scalar-relativistic r2SCAN gives the Br + Sr system (two neutral atoms in free space) (lowest state found, head-on (180° c.m. scattering), c.m. energies) (remark: not checked against measurements) a distance of closest approach (at 1000 eV) of 0.624 Å and a distance of closest approach (at 3000 eV) of 0.442 Å. harmonic transition-state theory on optB88-vdW//rev-vdW-DF2 gives the reaction SiH<sub>3</sub>CH<sub>3</sub>(a) → SiH<sub>2</sub>CH<sub>3</sub>(a) + H(a) on IrSi(011), Si termination, b < a < c axis convention (remark: the same calculation in rev-vdW-DF2 missed its lab check on barriers; the saddle has no imaginary mode on a rigid slab; it probably has a faster way to split; the saddle is mainly another motion than the bond's breaking) a log10 of the forward rate constant in s⁻¹ (200 °C) of 12.0, a log10 of the forward rate constant in s⁻¹ (300 °C) of 12.1, a log10 of the forward rate constant in s⁻¹ (400 °C) of 12.1, a log10 of the backward rate constant in s⁻¹ (300 °C, per site at unit coverages) of 1.8 and a log10 of the reaction probability per collision from the gas (300 °C) of -0.2. HSE06-D3(BJ)//r2SCAN+rVV10 predicts that the ligand transfer F* + SOCl2 → Cl* + SOFCl, which hands Cl to a top Hf atom (originally bonded to 5 F and 1 O) on amorphous HfO2 with 6.7 F per nm² (1.19 nm² cell) (remark: r2SCAN+rVV10 missed its lab check on barriers; a higher saddle may lie on the way; a lower path may exist; one patch of a glass that a learned potential made; the barrier may be largely the molecule's release from another site; the surface is metastable, as it has a lower form) has an activation barrier (from the adsorbed state) of 1.59 eV, a transition-state energy (relative to the separated reactants) of 0.51 eV, a reverse barrier (from the adsorbed products) of 0.57 eV and an overall barrier (largest rise from any state to a later one, desorption included) of 1.59 eV. PBEsol on r2SCAN+rVV10 geometries gives a rutile TiO<sub>2</sub> supercell (8 formula units) with 1 Al and 1 Ta substituting for Ti atoms ((110) film, +2% biaxial misfit strain, most stable of the configurations tested, P1 phase, ideal rutile frame with a ≤ b) (remark: not checked against measurements; for one orientation of the dopants) a mean Born effective charge of Ta along a of 7.09 e, a mean Born effective charge of Ta along b of 7.16 e, a mean Born effective charge of Ta along c of 8.51 e, a mean Born effective charge of O along a of -2.86 e, a mean Born effective charge of O along b of -2.86 e and a mean Born effective charge of O along c of -3.37 e. r2SCAN on r2SCAN+rVV10 geometries predicts that adsorbed atomic O on bare RuAl (110) substrate (θ = 1.00 nm⁻²) has a work function with the adsorbate of 4.88 eV. PBEsol ΔSCF on r2SCAN+rVV10 geometries predicts that a surface Mg atom (bonded to 5 O, and to Cl of the adsorbate; level with the adsorbate-free surface's top heavy atom; one of 2 alike) beside intact adsorbed AlCl3 on bare MgO (100) substrate (θ = 0.71 nm⁻²) (remark: its lab check passed, but had no case like this) has a core-level Mg 2p3/2 binding-energy shift (relative to the substrate's own line) of 0.75 eV. r2SCAN with semicore states gives an O atom (bonded to 1 In and 3 Zn at 1.95 to 2.16 Å) in amorphous InGaZnO_x (In/Ga/Zn molar ratio 1/1/2) (defect-free quenched configuration #6) (remark: such values missed their lab check; a learned potential made the glass) a quadrupole coupling C_Q of ¹⁷O of -2.40 MHz. r2SCAN ΔSCF on r2SCAN+rVV10 geometries gives a surface O atom (bonded to H, and to Al of the adsorbate; accepting an H bond from O; 1.1 Å above the adsorbate-free surface's top heavy atom) beside reacted AlCl (turned into AlClHO (with OH from the slab, on O and Si)) on α-cristobalite SiO2(101) with 4.9 single silanols per nm² (coverage 0.61 per nm²) (remark: its lab check passed, but had no case like this; other products may be lower) a core-level O 1s binding energy (from the vacuum level of the adsorbate-free surface, calibrated to one measured line) of 537.92 eV, a core-level O 1s binding-energy shift (relative to the substrate's own line) of -0.06 eV, an initial-state part of the O 1s shift (relative to the substrate's own line) of -0.46 eV and a final-state (screening) part of the O 1s shift (relative to the substrate's own line) of 0.40 eV. optB86b-vdW on r2SCAN geometries predicts that a gold substitutional on aluminum in Al-Sc compound Al<sub>3</sub>Sc in #221 (chemical-potential range limited by precipitation of the pure elements or by vacancies forming spontaneously, without other compounds as competing phases) (remark: not checked against measurements) has a solution energy (Al-rich, Au from bulk Au) of -0.72 eV and a solution energy (Sc-rich, Au from bulk Au) of -1.36 eV. DFT (r2SCAN) gives an extra Ga atom in amorphous SiO2 (Fermi level at mid-gap) (remark: not checked against measurements; a learned potential made the glass) a most stable charge state of 1 e. DFT (r2SCAN) gives Be-doped InGaZnO<sub>4</sub> (R3m, 11.1% of Zn sites substituted, 1.4×10²¹ cm⁻³) (non-SOC calculation, crystal with distinct Ga and Zn layers, ordered array of charge-neutral dopants, undoped lattice constants from r2SCAN) (remark: not checked against measurements) a band velocity relative to the undoped band's (corrected for the array's band folding, conduction band, at the level that one electron per dopant would reach) of 0.98, a spectral weight kept by the unfolded band (conduction band, at the level that one electron per dopant would reach) of 98 %, a share of the band on Be (conduction band, at the level that one electron per dopant would reach) of 0.3 % and a share of the band on the replaced atom before doping (conduction band, at the level that one electron per dopant would reach) of 0.8 %. optB88-vdW//r2SCAN+rVV10 gives the reaction [C5H7O2]* + Mo(PhEt)2 → [C5H7O2]Mo(PhEt)* + PhEt (Mo(PhEt)2 = bis(ethylbenzene)molybdenum) at a full inhibitor layer of acetylacetone (enol) (bound by Hacac → C5H7O2* + ½ H2; 3.4 per nm²), less one molecule per cell, on clean (100) surface of TiN (simulation cell cross-section 1.78 nm²) (remark: not checked against measurements; from a constrained structure, not a true saddle; its electronic state is in doubt) an activation barrier (from the adsorbed state) of 3.02 eV. r2SCAN-D4//PBE0-D3(BJ) predicts that the gas-phase reaction Pd(iPr-fmd)2 → Pd(iPr-fmd) + iPr-fmd (iPr-fmd: N,N'-diisopropylformamidinato) (remark: not checked against measurements) has a bond dissociation enthalpy at 298 K of 332.6 kJ/mol. r2SCAN+rVV10 gives one N2 molecule in amorphous SiOCN with 11% H (modelled as Si40O40N18C10H14) (at one cell's lowest site, centred 2.93 Å from the nearest atom of the undisturbed glass, closest contact N to H 2.34 Å) (remark: not checked against measurements; the glass is a bond-switching model; for the intact gas, which may also react with the glass) a solution energy (from the free gas, negative if bound) of -0.31 eV and a zero-point correction to the solution energy of 0.02 eV. PBEsol + non-self-consistent spin-orbit coupling on rescaled r2SCAN geometries predicts that a free-standing 0.63 nm thick (100) film of W in Im-3m (4 atomic layers, 300 K, current along [011]) (remark: not checked against measurements; functionals differ widely on its moments) has a ballistic conductance per width of 7.20 G₀/nm, a ballistic conductance per cross-sectional area of 0.883 ×10¹⁵ S/m², a ratio to the bulk's ballistic conductance per area of 1.07 and a ratio to the bulk's conductivity (at the same constant relaxation time) of 0.437. PBE0-D3(BJ)//ωB97X-D3(BJ) predicts that the gas-phase ion-pair process e⁻ + SiH(SH) → SiH⁺ + SH⁻ + e⁻ (remark: not checked against measurements) has a thermochemical threshold energy at 0 K of 9.70 eV. ωB97M-V//PBE0-D3(BJ) predicts that the gas-phase reaction Ti(OH)(OMe)3 → Ti(OH)(OMe)2 + OMe (remark: not checked against measurements; unsure, as CCSD(T) disagrees) has a bond dissociation enthalpy at 298 K of 371.3 kJ/mol, a Gibbs energy of reaction at 298 K and 1 bar of 319 kJ/mol, a Gibbs energy of reaction at 500 K and 1 bar of 281 kJ/mol and a Gibbs energy of reaction at 700 K and 1 bar of 242 kJ/mol. scalar-relativistic Hartree-Fock gives the H + Ne system (two neutral atoms in free space) (zero of energy at infinitely separated atoms, lowest electronic state obtained) (remark: not checked against measurements) an interaction energy (0.6 Å apart) of 13.94 eV, an interaction energy (0.7 Å apart) of 8.885 eV, an interaction energy (0.8 Å apart) of 6.416 eV, an interaction energy (0.9 Å apart) of 4.974 eV, an interaction energy (1 Å apart) of 3.904 eV and an interaction energy (1.1 Å apart) of 3.025 eV. LAK + defect scattering theory gives a tungsten interstitial in tungsten silicide WSi<sub>2</sub> in #139 (remark: not checked against measurements; only the initial slope, as a whole at.% may add far less; a host atom left its site as it relaxed) a residual resistivity in the dilute limit (averaged over directions) of 157 μΩ cm per at.%. LAK on r2SCAN geometries predicts that 4H-SiC (P63mc) with a substitutional N concentration of 1.3×10²¹/cm³ (2.78% of Si lattice sites) (neutral dopant in a periodic supercell, quasi-cubic site with 4 C neighbors, undoped r2SCAN lattice parameters, C<sub>s</sub> site symmetry, without SOC) (remark: not checked against measurements; another form is close in energy, and other methods may prefer it; the valence band edge is ill-defined) has a calculated mean energy of the second-lowest minority-spin impurity band in the gap (above the valence band edge) of 2.31 eV, a calculated bottom of the second-lowest minority-spin impurity band in the gap (above the valence band edge) of 1.90 eV, a calculated top of the second-lowest minority-spin impurity band in the gap (above the valence band edge) of 2.54 eV, a filling of the second-lowest minority-spin impurity band in the gap of 0.0 %, a share on N of the second-lowest minority-spin impurity band in the gap of 28 % and a share on N's neighbors of the second-lowest minority-spin impurity band in the gap of 33 %. r2SCAN+rVV10 predicts that the reaction Si-CH3 + HF → Si-F + CH4 of one molecule with one Si-CH3 bond in organosilicate glass (SiCOH) with one methyl group to three Si (modelled as Si30C10O55H30) (at one 1.84 Å bond picked as typical, with the attacked Si bonded to 3 O and 1 C, and the leaving C to 3 H and 1 Si at angles of 111°, 111° and 111° to the bond) (remark: barely checked against measurements; the glass is a bond-switching model; probably about 0.2 eV too low, to judge by coupled cluster on molecules) has a transition-state energy (relative to the free gas and the empty glass) of 1.36 eV and an activation barrier (from the molecule's lowest state beside the bond) of 1.91 eV. rev-vdW-DF2//r2SCAN+rVV10 gives the reaction Y* + F* + SiI4(g) → YI* + SiFI3(g) at a top Y atom (originally bonded to 8 F) on YF3(010) (1.66 nm² cell) (remark: not checked against measurements) a reaction energy of the ligand's uptake of -0.24 eV. ωB97M-V//ωB97X-D3(BJ) gives gaseous TiH2(SH) (name: dihydrido(sulfanyl)titanium) (remark: not checked against measurements) an adiabatic ionization energy (the cation is rearranged) of 7.13 eV. ωB97M-V/SMD//B3LYP-D4 predicts that the second intermediate in the aqueous cleavage of the Si-O bond of SiF3-OB(OH)2 (a cluster model of borosilicate glass) by HF2⁻ (3 further explicit waters, etchant at 1 mol/L, associative path; at this point: adduct) has a Si-O Wiberg bond order (bond to the leaving group) of 0.55, an intrinsic atomic orbital charge on the central Si of 1.99 e and an intrinsic atomic orbital charge on the leaving O of -0.87 e. transition-state theory on HSE06-D3(BJ)//r2SCAN+rVV10 predicts that the reaction GaCl3 → GaCl2* + Cl* on a-Al<sub>2</sub>O<sub>3</sub> with an OH site density of 7.2 sites/nm² (1.11 nm² surface unit cell, gas-phase pressure of 10 Pa) (remark: r2SCAN+rVV10 missed its lab check on sticking probabilities; a higher saddle may lie on the way; includes a surface proton's move; one patch of a glass that a learned potential made; other bonds change too; the product can fall back, so it assumes a further step that takes 1 s; the slab has a lower form) has a log10 of the net rate per site in s⁻¹, ignoring competing reactions (150 °C) of -5.2, a log10 of the net rate per site in s⁻¹, ignoring competing reactions (250 °C) of -4.3, a log10 of the net rate per site in s⁻¹, ignoring competing reactions (350 °C) of -3.7 and a log10 of the net rate per site in s⁻¹, ignoring competing reactions (450 °C) of -3.2. DFT (r2SCAN) predicts that carbon at an interstitial site in Ni-Al compound Ni<sub>3</sub>Al in #221 (energetically preferred site, C with 6 neighboring Ni) (remark: run without spin, though r2SCAN would give the crystal moments) has a Bader charge of C of -0.84 e and a Bader volume of C of 7.0 Å³. r2SCAN+rVV10//rev-vdW-DF2 predicts that the reaction Ni(CH2CHCH2)(Cp)* → Ni(CH2CCH2)(Cp)* + H* on Ni-terminated δ-Ni2Si(100) (axes b < a < c) (remark: this method puts whole depositions too far uphill) has a reaction energy (each species adsorbed separately) of 0.47 eV. DD-RSH-CAM gives interstitial Mg in wurtzite BeO in P63mc (remark: the guest may have taken a host atom's site) a distance from the Mg atom to its nearest neighbour, O (charge 0) of 1.88 Å. optB88-vdW//rev-vdW-DF2 predicts that CH<sub>2</sub>CHCCH(a) → CHCHCCH(a) + H(a) on the Ru(10-11) facet (remark: not checked against measurements) has a reaction energy (each species adsorbed separately) of -0.35 eV. HSE06 on r2SCAN geometries gives an O atom (bonded to 2 In and 1 Ga; 3.83 Å from the defect) at an O vacancy holding two H (charge 0; as two H on metals; the missing O was bonded to 1 In, 1 Ga and 2 Zn; nearest metals Zn at 1.9 Å, Ga at 1.9 Å, Zn at 2.2 Å, In at 2.8 Å and Ga at 3.4 Å) in amorphous InGaZnO_x (In/Ga/Zn molar ratio 3/1/2) (remark: such values missed their lab check; a learned potential made the glass) a quadrupole coupling C_Q of ¹⁷O of 6.02 MHz. ωB97M-V/SMD//B3LYP-D4 gives the third transition state in the aqueous cleavage of the Si-N bond of Si(OH)3-NH2 (a cluster model of silicon nitride) by water (helped by NH4⁺) (3 further explicit waters, etchant at 1 mol/L, associative path; at this point: Si-N breaks) a Si-N Wiberg bond order (bond to the leaving group) of 0.23, an intrinsic atomic orbital charge on the central Si of 1.89 e and an intrinsic atomic orbital charge on the leaving N of -0.81 e. B2GP-PLYP-D3(BJ)//ωB97X-D3(BJ) predicts that the gas-phase dissociative ionization e⁻ + GaMe(OMe)2 → GaMe(OMe)⁺ + OCH3 + 2 e⁻ (remark: not checked against measurements) has a thermochemical threshold energy at 0 K of 10.42 eV.